Simulation summary

r2SCAN+rVV10 run on P63/mmc La(0001) on I4/mmm Ca4Bi2O(001) (remark: this method failed a lab check: work of separation) finished: ideal work of separation (W_sep) = 0.94 J/m^2
r2SCAN+rVV10 run on cubic TiW(100) [bcc (100)]/orthorhombic OsAs2(101) stack (remark: this method failed a lab check: work of separation) finished: ideal work of separation (W_sep) = 4.21 J/m^2
r2SCAN+rVV10 run on TiSi2(111) [Fddd]/trirutile ZnSb2O6(100) stack (remark: this method failed a lab check: work of separation) finished: ideal work of separation (W_sep) = 2.50 J/m^2
r2SCAN+rVV10 run on tetragonal AgLaOS(001)/α-BaCu2S2(100) stack finished: ideal work of separation (W_sep) = 1.56 J/m^2, minimum distance across the interface d_min = 2.17 Å, dipole potential step across the interface = -1.03 eV
r2SCAN+rVV10 run on fcc Cu(110)/orthorhombic Ta3I7(001) stack (remark: this method failed a lab check: work of separation) finished: ideal work of separation (W_sep) = 0.52 J/m^2
r2SCAN+rVV10 run on orthorhombic Ag3Sn(001)/cubic RhSi(100) stack finished: ideal work of separation (W_sep) = 1.86 J/m^2, minimum distance across the interface d_min = 2.59 Å, Φ(Ag3Sn) − Φ(RhSi) = -0.21 eV
r2SCAN+rVV10 run on TiO2(110) [P42/mnm]/hexagonal GdInO3(10-10) stack finished: ideal work of separation (W_sep) = 1.41 J/m^2, minimum distance across the interface d_min = 1.77 Å, dipole potential step across the interface = 1.53 eV
r2SCAN+rVV10 run on P4/nmm HfSiS(001) on Fm-3m PbS(110) (remark: this method failed a lab check: work of separation) finished: ideal work of separation (W_sep) = 0.35 J/m^2